DFT results

Task: estimate the optB88-vdW//r²SCAN+rVV10 result for (diisopropylamino)silane adsorbed on bare W(110) (1.13 nm² cell) (remark: not checked against measurements).
Answer: adsorption energy of the intact molecule, negative when bound -3.00 eV